Simulation summary

Calculations on the (010) surface of Fe2SbAsS2 (space group Pc) (5.8 Å film) with DFT (LDA) (remark: doubtful: it includes the strain energy of another functional's geometry) yield a specific surface energy of 1.32 J/m².
With DFT-PBEsol, we obtain for a (100) slab of tetragonal PtBaSi₃ (space group I4mm, no. 107) (6.6 Å thick film) an electronic density of states near the Fermi level (within about 0.2 eV) of 0.504 states/eV per atom.
With DFT-PBEsol, we obtain for a neutral Si-on-Li antisite (13-fold site) in rhombohedral Li₂Si (space group R-3m, no. 166) (24-atom simulation cell) an average displacement of first-nearest-neighbor atoms away from the defect site of -0.051 Å and a maximum host-atom displacement of 1.103 Å.
Calculations on AgPAsI (space group Pmm2) with DFT (LDA) (remark: doubtful: it includes the strain energy of another functional's geometry) yield a heat of formation of 0.20 eV atom⁻¹.